DFT results

We ran r²SCAN+rVV10 on titanium nitride (100) on a barium zirconate (100) substrate, lattice match 2 and found that its shortest interatomic distance across the interface is 2.19 angstrom and its dipole-induced potential shift at the interface is 0.679 eV.
We ran r²SCAN+rVV10 on Ibam SiSe2(010) on P63/mmc MoTe2(0001), fit 2 and found that its work per unit area to separate the interface into two free surfaces is 0.224 J/m², its shortest interatomic distance across the interface is 3.75 angstrom and its dipole-induced potential shift at the interface is -0.0918 eV.
When yttrium dihydride (111) on a rhombohedral gallium oxide (0001) substrate is calculated with r²SCAN+rVV10, the shortest interatomic distance across the interface is 2.40 angstrom and the dipole-induced potential shift at the interface is -0.474 eV.
We ran r²SCAN+rVV10 with HSE06 band edges on calcium fluoride (110) covered by ScPt3 (110) (remark: this method failed a lab check: a barrier's change between two metals on one substrate) and found that its Schottky barrier height for electrons is 2.72 eV and its Schottky barrier height for holes is 6.77 eV.
When Im-3m Ta(100) on P-3m1 SrMg2Bi2(10-11), fit 3 is calculated with r²SCAN+rVV10 with HSE06 band edges (remark: this method failed a lab check: a barrier's change between two metals on one substrate), the Schottky barrier height for electrons is 0.0334 eV.
When Cu3Au (111)/zirconium carbide (001) is calculated with r²SCAN+rVV10, the reversible work per unit area to separate the interface into two free surfaces is 2.17 J/m², the min(W_sep, 2γ_metal) is 2.17 J/m², the equilibrium contact angle is 70.4 degrees and the film–substrate separation is 2.34 angstrom.
We ran r²SCAN on Zn3MoZr4 [P4/mmm, no. 123] and found that its shear elastic modulus is 46 GPa and its Young's modulus is 121 GPa.
We ran r²SCAN+rVV10 on P-6m2 NbN(10-10) on P3m1 CuScS2(11-20) (remark: this method failed a lab check: work of separation) and found that its work per unit area to separate the interface into two free surfaces is 0.821 J/m².
We ran r²SCAN+rVV10 on palladium monotelluride (10-10) on a Nb3Se4 (10-10) substrate and found that its work per unit area to separate the interface into two free surfaces is 1.02 J/m², its shortest interatomic distance across the interface is 2.76 angstrom and its Φ(PdTe) − Φ(Nb3Se4) is 1.35 eV.
When aluminum (100) on a beryllium aluminate (100) substrate is calculated with r²SCAN+rVV10, the shortest interatomic distance across the interface is 1.95 angstrom and the dipole-induced potential shift at the interface is 2.24 eV.
When the cubic lanthanum oxide (110)/thallium chloride (110) interface is calculated with r²SCAN+rVV10 with HSE06 band edges, the VBM of La2O3 relative to TlCl is -0.590 eV and the CBM of La2O3 relative to TlCl is 2.05 eV.
When Fm-3m ThN(100) on Pnma Sb2Se3(100) is calculated with r²SCAN+rVV10 with HSE06 band edges (remark: this method failed a lab check: a barrier's change between two metals on one substrate), the Schottky barrier height for electrons is 0.197 eV and the Schottky barrier height for holes is 1.14 eV.
We ran r²SCAN on Hf4C3N [R-3m, no. 166] and found that its formation energy per atom is -1.34 eV atom⁻¹.
When the Bi2TeO6 (110)/ruthenium diphosphide (010) interface is calculated with r²SCAN+rVV10 with HSE06 band edges, the VBM of Bi2TeO6 relative to RuP2 is -1.82 eV and the CBM of Bi2TeO6 relative to RuP2 is 0.102 eV.
We ran r²SCAN+rVV10 with HSE06 band edges on the xenon difluoride (101)/xenon (100) interface and found that its VBM of XeF2 relative to Xe is -0.406 eV and its CBM of XeF2 relative to Xe is -3.50 eV.
We ran r²SCAN+rVV10 with HSE06 band edges on the VFeSb (110)/copper gallium diselenide (110) interface and found that its VBM of VFeSb relative to CuGaSe2 is 0.695 eV and its CBM of VFeSb relative to CuGaSe2 is 0.776 eV.